| crystal | symmetry | system | functional | remark | result | lab value |
|---|---|---|---|---|---|---|
| ordered In₀.₂Al₀.₈P | I4̄, #82 | - | DFT (PBEsol) | doubtful | mean electron effective mass 0.33 m_e | - |
| Ba2 Bi2 Sr1 | P3̄m1, #164 | - | r2SCANh | doubtful: it includes the strain energy of another functional's geometry | energy of mixing from Sr3Bi2 and Ba3Bi2 in the P-3m1 structure 25.50 meV/atom | - |
| Fe3 Mn2 | C2/m, #12 | - | MEAM (force field) | - | shear modulus (Hill average) 72.49 GPa; Young's modulus (Hill average) 188.4 GPa; Poisson's ratio (Hill average) 0.300; longitudinal speed of sound in a polycrystal 5.730 km/s; transverse speed of sound in a polycrystal 3.065 km/s; elastic Debye temperature 445.9 K | - |
| Al6AsP5 | Cm | Ge substituting for P (site 2 of 3), 1 in 15 | DFT-LDA | - | computed widest gap near the Fermi level 1.098 eV; computed gap between filled and empty levels 0.000 eV | - |
| Al2 Bi1 La1 O6 | Imm2, #44 | Si_Bi center, on 1 of 4 sublattice sites | BEEF-vdW | doubtful: the result may have an error that comes from the set-up or the analysis | largest spin moment on one atom 0.281 μB | - |
| Ge2 Mg4 Pd1 Pt1 | P6̄m2, #187 | (112̄0)-oriented surface, 6.6 Å thick film | DFT (PBEsol) | - | work function 4.09 eV | - |
| Bi1 Ge1 Sc1 Te4 | R3m, #160 | 2D form, 1L | SCAN | doubtful | electron affinity 5.05 eV | - |
| B3 C1 Ga4 V8 | R3m, #160 | - | DFT (PBEsol) | - | density of states within about 0.4 eV of the Fermi level 0.498 states/eV per atom; energy of mixing from V2GaC and V2GaB in the R3m structure -7.716 meV/atom | - |
| GaAl4N5 | Immm | (001) surface, 7.2 Å film | HSE06 hybrid DFT | - | surface energy 3.52 J/m2 | - |
| Ag2ZnIn | I4/mmm | Cu substituting for Ag, 1 in 16 | HSE06 hybrid DFT | - | substitution energy 0.11 eV | - |
| Mg1 Se2 Zr1 | P6₃/mmc, #194 | (101̄0)-oriented surface, 9.6 Å thick film | r2SCAN meta-GGA | - | mean distance to the nearest neighbour 2.673 Å; distance between the film's outermost nuclei 8.763 Å; shortest distance between two atoms 2.613 Å | - |
| In3 Pd2 Sr2 | C2/m, #12 | - | HSEsol | - | computed band gap 0.00 eV | - |
| La5PSe4 | I4/mmm | neutral Se interstitial, 30-atom cell | BEEF-vdW | - | density of states within about 0.4 eV of the Fermi level 0.616 states/eV per atom | - |
| Sc2InN3 | Pmmm | Al substituting for In, 1 in 4 | HSE06 hybrid DFT | doubtful: it includes the strain energy of another functional's geometry | substitution energy -2.69 eV | - |
| VCo2Ga | Fm-3m | Ir substituting for Co, 25% Ir | optB86b-vdW | - | density of states within about 0.4 eV of the Fermi level 0.760 states/eV per atom; spin polarisation near the Fermi level 48.15 %; net spin moment of the cell 4.046 μB; largest spin moment on one atom 1.155 μB | - |
| Ga1 Ru4 Y5 | P4/mmm, #123 | - | HSE06 hybrid DFT | - | computed band gap 0.00 eV | - |
| Cu4 In1 Mg1 | F4̄3m, #216 | Au_Cu center, on 1 of 16 sublattice sites | HSEsol | - | density of states within about 0.4 eV of the Fermi level 0.327 states/eV per atom | - |
| Al1 Y1 | Pm3̄m, #221 | (110)-oriented surface, 10.1 Å thick film | DFT-LDA | - | density of states within about 0.2 eV of the Fermi level 0.627 states/eV per atom | - |
| La3Ga2Ge4 | C2/m | (001) surface, 8.5 Å film | r2SCAN meta-GGA | - | work function 3.93 eV | - |
| Al3 Co2 Pd1 | P4/mmm, #123 | - | DFT (PBEsol) | without LO-TO splitting | highest zone-center phonon frequency 387 cm-1 | - |
| Zr6BiSb | Pm-3 | - | HISS | - | density of states within about 0.4 eV of the Fermi level 1.035 states/eV per atom | - |
| hcp Rh | P6₃/mmc, #194 | neutral Rhᵢ center, 36-atom supercell, referenced to the pure elements | r2SCAN meta-GGA | doubtful: it includes the strain energy of another functional's geometry | formation energy 7.78 eV | - |
| N2 Nb1 Y1 | Pnma, #62 | (010)-oriented surface, 8.1 Å thick film | PET-OMAD-S (machine-learned potential) | - | surface energy 2.02 J/m2 | - |
| Ag8 In3 Sr3 | C2/m, #12 | - | TM | - | density of states within about 0.4 eV of the Fermi level 0.465 states/eV per atom | - |
| AgInSe2 | R-3m | - | DFT (PBEsol) | - | density of states within about 0.4 eV of the Fermi level 0.362 states/eV per atom | - |
| sylvanite (AuAgTe₄) | - | neutral Ag_Au center, supercell size: 24 atoms | DFT (PBEsol) | - | mean outward shift of the defect site's first shell of neighbours 0.026 Å; largest shift of a host atom 0.033 Å | - |
| ordered Hf₀.₅Zr₀.₅SeTe | P3m1, #156 | - | r2SCAN+D3(BJ)-ATM+SOC | doubtful | density of states within about 0.4 eV of the Fermi level 0.245 states/eV per atom | - |
| Ba3 Bi3 In2 Sb1 | Cm, #8 | - | MACE-MPA-0 (machine-learned potential) | - | bulk modulus 24 GPa | - |
| Na2PdNiO4 | P2/m | Cu substituting for Pd, 25% Cu | r2SCAN meta-GGA | - | lattice constant a 5.294 Å; lattice constant b 3.014 Å; lattice constant c 5.512 Å; mean distance from the doped site to its 6 nearest neighbours 2.035 Å; change in volume per atom -1.552 % | - |
| LiNbO3-type ZnSnO3 | R3c | - | r2SCAN-L | - | computed widest gap near the Fermi level 1.646 eV; computed gap between filled and empty levels 1.646 eV | band gap 3.4 eV |
| Pb6 S1 Se2 Te3 | P3m1, #156 | P_Se center (site 2 of 2), on 1 of 8 sublattice sites | r2SCAN+rVV10 | doubtful | substitution energy 1.77 eV | - |
| Al5 Mg7 Sr1 | Cm, #8 | neutral Vac_Mg center (next to 5 Al, 8 Mg and 1 Sr), 26-atom supercell, referenced to the pure elements | MACE-MPA-0 (machine-learned potential) | - | formation energy 0.90 eV | - |